Computed values

hexagonal Sr$_2$CoCuP$_2$ (P$\bar{6}$m2); GGA-PBEsol; near-Fermi-level density of states (DOS, window half-width ≈ 0.2 eV) 0.647 states/eV per atom
rhombohedral GeRhF$_6$ (R$\bar{3}$); r²SCAN; near-Fermi-level density of states (DOS, window half-width ≈ 0.2 eV) 0.384 states/eV per atom; degree of spin polarisation around E$_F$ 100 %; highest spin magnetic moment among all atomic sites 0.848 μ_B
hexagonal Nb$_3$Ag$_2$ (P6$_3$/mmc); HISS; near-Fermi-level density of states (DOS, window half-width ≈ 0.2 eV) 0.504 states/eV per atom
tetragonal CoNiAs (P4/nmm); r²SCAN; near-Fermi-level density of states (DOS, window half-width ≈ 0.2 eV) 0.301 states/eV per atom; relative total energy (P$\bar{6}$2m phase taken as zero) -72.52 meV/atom
monoclinic Ti$_4$Si$_2$SnPb (P2/m); r²SCAN; near-Fermi-level density of states (DOS, window half-width ≈ 0.2 eV) 0.630 states/eV per atom
cubic TaPt$_7$ (Fm$\bar{3}$m), in the unit cell of TaIr$_7$; MS-B86bl; near-Fermi-level density of states (DOS, window half-width ≈ 0.2 eV) 0.884 states/eV per atom
hexagonal Hf$_3$Pd$_2$Al$_3$ (P$\bar{6}$2m), [1$\bar{1}$00] axis strained uniaxially by -2%; HSE; near-Fermi-level density of states (DOS, window half-width ≈ 0.2 eV) 0.425 states/eV per atom; ΔE vs. the undeformed cell 2.586 meV/atom; σ$_{uniaxial}$ (tensile > 0) -2.251 GPa
trigonal NbCr$_3$Al$_2$C$_2$ (P3m1), biaxially strained by -1% in the (0001) plane; rMS-RPBEl (remark: doubtful: the average over energy may be far from the value at the Fermi level itself, and can even change the other way); near-Fermi-level density of states (DOS, window half-width ≈ 0.2 eV) 0.615 states/eV per atom
tetragonal TiRuPtAl (I$\bar{4}$m2); GGA-PBEsol; near-Fermi-level density of states (DOS, window half-width ≈ 0.2 eV) 0.271 states/eV per atom; Fermi velocity averaged over the Fermi surface 6.208 10⁵ m/s; shear modulus (VRH average) 105.6 GPa; VRH Young's modulus 273.8 GPa; c$_{11}$ 332.6 GPa; c$_{12}$ 181.2 GPa
cubic YRu (Pm$\bar{3}$m); r²SCAN-L; near-Fermi-level density of states (DOS, window half-width ≈ 0.2 eV) 0.793 states/eV per atom; Fermi velocity averaged over the Fermi surface 5.983 10⁵ m/s
BaSr2RhO5 (Immm); GGA-PBEsol (remark: doubtful: the average over energy may be far from the value at the Fermi level itself, and can even change the other way); near-Fermi-level density of states (DOS, window half-width ≈ 0.2 eV) 0.439 states/eV per atom
trigonal Cu$_2$Al$_3$ (P$\bar{3}$m1); r²SCAN+D3(BJ); near-Fermi-level density of states (DOS, window half-width ≈ 0.2 eV) 0.216 states/eV per atom
CsMnNiCl6 (P312); LDA; near-Fermi-level density of states (DOS, window half-width ≈ 0.2 eV) 0.537 states/eV per atom; degree of spin polarisation around E$_F$ 98.85 %; highest spin magnetic moment among all atomic sites 3.586 μ_B
orthorhombic Ca$_3$Y (Cmmm), 6 GPa; GGA-PBEsol; near-Fermi-level density of states (DOS, window half-width ≈ 0.2 eV) 1.473 states/eV per atom; Fermi velocity averaged over the Fermi surface 1.639 10⁵ m/s
tetragonal MgHf$_4$N$_5$ (I4/m), [001] axis strained uniaxially by +1.5%; GGA-PBEsol; near-Fermi-level density of states (DOS, window half-width ≈ 0.2 eV) 0.211 states/eV per atom; ΔE vs. the undeformed cell 4.122 meV/atom; σ$_{uniaxial}$ (tensile > 0) 7.848 GPa
gamma''-NbNi$_3$ (I4/mmm); optB88-vdW; near-Fermi-level density of states (DOS, window half-width ≈ 0.2 eV) 0.416 states/eV per atom; Fermi velocity averaged over the Fermi surface 4.086 10⁵ m/s
Co5Cu (P2/m), +3% biaxial strain in the (010) plane; TPSS; near-Fermi-level density of states (DOS, window half-width ≈ 0.2 eV) 0.986 states/eV per atom; degree of spin polarisation around E$_F$ -69.44 %; highest spin magnetic moment among all atomic sites 1.704 μ_B
tetragonal YSc$_4$Ni$_5$ (P4/mmm), in the unit cell of YSc$_4$Ir$_5$; r²SCAN (remark: doubtful); near-Fermi-level density of states (DOS, window half-width ≈ 0.2 eV) 0.709 states/eV per atom
tetragonal Sc$_2$PtCu$_2$ (I4/mmm), [110] axis strained uniaxially by -0.8%; r²SCAN; near-Fermi-level density of states (DOS, window half-width ≈ 0.2 eV) 0.358 states/eV per atom; ΔE vs. the undeformed cell 0.595 meV/atom; σ$_{uniaxial}$ (tensile > 0) -1.464 GPa
CrB-type VB; GGA-PBEsol; near-Fermi-level density of states (DOS, window half-width ≈ 0.2 eV) 0.308 states/eV per atom; Fermi velocity averaged over the Fermi surface 4.012 10⁵ m/s
tetragonal TiCoNi$_2$Ge$_2$ (P4mm), in the unit cell of TiPdNi$_2$Ge$_2$; HSE; near-Fermi-level density of states (DOS, window half-width ≈ 0.2 eV) 0.291 states/eV per atom; degree of spin polarisation around E$_F$ -26.09 %; highest spin magnetic moment among all atomic sites 2.334 μ_B
rhombohedral PtNi$_2$Sn$_4$ (R$\bar{3}$m); r²SCAN; near-Fermi-level density of states (DOS, window half-width ≈ 0.2 eV) 0.324 states/eV per atom
tetragonal Zr$_8$Cr (I4/mmm); r²SCAN; near-Fermi-level density of states (DOS, window half-width ≈ 0.2 eV) 1.445 states/eV per atom
B2 RuGa (Pm$\bar{3}$m), (001) biaxial strain, ε$_∥$ = +1.5%, ε$_⊥$ = 0; GW (G0W0 from PBEsol); near-Fermi-level density of states (DOS, window half-width ≈ 0.2 eV) 0.898 states/eV per atom; Fermi velocity averaged over the Fermi surface 5.021 10⁵ m/s
hexagonal LaCo$_2$Ga (P6$_3$/mmc); BEEF-vdW (remark: doubtful); near-Fermi-level density of states (DOS, window half-width ≈ 0.2 eV) 1.183 states/eV per atom
alpha-U; HSE; near-Fermi-level density of states (DOS, window half-width ≈ 0.2 eV) 1.332 states/eV per atom; Fermi velocity averaged over the Fermi surface 4.290 10⁵ m/s
monoclinic ordered Mg$_{0.5}$Zn$_{0.5}$S$_{0.5}$Se$_{0.5}$ (P2/m); LDA; near-Fermi-level density of states (DOS, window half-width ≈ 0.2 eV) 0.206 states/eV per atom
tetragonal CuCdGe$_2$As$_4$ (I$\bar{4}$), biaxially strained by +2.4% in the (001) plane; HSE (remark: doubtful: the average over energy may be far from the value at the Fermi level itself, and can even change the other way); near-Fermi-level density of states (DOS, window half-width ≈ 0.2 eV) 0.419 states/eV per atom
Mn2CoSi (I4/mmm); GGA-PBEsol (remark: doubtful); near-Fermi-level density of states (DOS, window half-width ≈ 0.2 eV) 0.578 states/eV per atom; degree of spin polarisation around E$_F$ 97.75 %; highest spin magnetic moment among all atomic sites 2.647 μ_B; magneto-crystalline anisotropy energy per atom (positive values indicate an easy axis) -0.028 meV/atom; E$_{MCA}$/V (easy axis positive) -0.410 MJ/m³; orbital magnetic moment of the most magnetic element 0.014 μ_B
tetragonal BaPt$_2$P (I4$_1$/amd), (110) biaxial strain, ε$_∥$ = +4.5%, ε$_⊥$ = 0; MGGAC; near-Fermi-level density of states (DOS, window half-width ≈ 0.2 eV) 0.262 states/eV per atom
cubic LaSb (Pm$\bar{3}$m), in the unit cell of LaAs; LDA; near-Fermi-level density of states (DOS, window half-width ≈ 0.2 eV) 0.927 states/eV per atom; Fermi velocity averaged over the Fermi surface 3.750 10⁵ m/s
Y3FeMg5 (P-62m), on the lattice of Y3FeIn5; HSE; near-Fermi-level density of states (DOS, window half-width ≈ 0.2 eV) 0.682 states/eV per atom; degree of spin polarisation around E$_F$ -17.58 %; highest spin magnetic moment among all atomic sites 3.222 μ_B